Compound; Case; Theory; Remark; Shortest distance from the molecule's H to an inhibitor's F [Å]; Height of the precursor's Ru above the undisturbed layer's top heavy atom [Å]; Net Bader charge of the adsorbed molecule [e]
amorphous SiO2 surface bearing 4.1 OH groups per nm²; "tricarbonyl(trimethylenemethane)ruthenium adsorbed on a full inhibitor layer of (dimethylamino)dimethyl(3,3,3-trifluoropropyl)silane (bound by SiMe2(C2H4CF3)(NMe2) + H* → SiC5H10F3* + C2H7N; 2.1 per nm²), 1.45 nm² supercell"; r2SCAN+rVV10; "one patch of a glass that a learned potential made; the slab has a lower form"; 2.37; -0.2; 0.00